crystal & system & method & remark & energy relative to the monoclinic film [meV per formula unit] \\
\hline
silicon-doped tetragonal-phase HfO$_{2}$ (P42/nmc), doping level 6.25% of cation sites & clamped to the polar phase's (001) plane at +2% biaxial strain, in its own lowest orientation, one quasi-random Hf30Si2O64 cell & LDA & the same calculation in r2SCAN+rVV10 missed its lab check; the tetragonal cell is distorted, and is tetragonal only on average & 48.6 \\
tetragonal (P42/nmc) ZrO2 with Si on 6.25% of the cation sites & clamped to the polar phase's (001) plane at 0% biaxial strain, in its own lowest orientation, one quasi-random Zr30Si2O64 cell & GGA-PBEsol & the same calculation in r2SCAN+rVV10 missed its lab check; the tetragonal cell is distorted, and is tetragonal only on average & -9.0 \\